Calculated properties

[PBE] ordered Sc₀.₅In₀.₂₅Al₀.₂₅N (Cmmm), +2% [100] uniaxial strain, lateral dimensions fixed: hole effective mass mh* harmonically averaged over directions = 0.273 m_e, energy relative to the unstrained structure = 5.046 meV per atom, uniaxial stress (+ tensile, − compressive) = 7.322 GPa
[WC] fluorite CdF₂ (Fm3̄m), -4.5% strain applied along the [110] axis (remark: doubtful): hole effective mass mh* harmonically averaged over directions = 2.171 m_e
[PBEsol] GaLuO₃ (Imm2) (remark: doubtful): hole effective mass mh* harmonically averaged over directions = 1.477 m_e
[PBE] chalcopyrite MgSiAs₂ (I4̄2d): hole effective mass mh* harmonically averaged over directions = 0.219 m_e